Computed values

Calculations on InGa2AlSe6 (space group C2/c) with DFT-HSE06 yield a computed E_g (direct) of 1.13 eV and a computed energy gap including spin-orbit interaction of 1.09 eV.
Calculations on CsZnUS3 (space group Cmcm) with DFT-HSE06 yield a computed E_g (direct) of 0.96 eV.
Calculations on Li3CeSe3 (space group R-3) with DFT-HSE06 yield a computed E_g (direct) of 3.73 eV.
Calculations on CsHgIBr2 (space group P2_1/m) with DFT-HSE06 yield a computed E_g (direct) of 3.17 eV, a computed energy gap including spin-orbit interaction of 3.01 eV and a computed minimum direct band gap with spin-orbit coupling of 3.01 eV.
With DFT-HSE06, we obtain for AuGaO2 (space group P63/mmc) a computed E_g (direct) of 2.69 eV, a computed energy gap including spin-orbit interaction of 0.98 eV and a computed minimum direct band gap with spin-orbit coupling of 2.40 eV.
Calculations on CdBeTe2 (space group I-42d) with DFT-HSE06 yield a computed E_g (direct) of 2.73 eV, a computed energy gap including spin-orbit interaction of 2.44 eV and a computed minimum direct band gap with spin-orbit coupling of 2.44 eV.
Calculations on (H3O)SO3F (space group Pnma) with DFT-HSE06 yield a computed E_g (direct) of 7.83 eV and a computed energy gap including spin-orbit interaction of 7.77 eV.
Calculations on TlMn(SeO4)2 (space group C2/m) with DFT-HSE06 yield a computed E_g (direct) of 2.73 eV and a computed energy gap including spin-orbit interaction of 2.65 eV.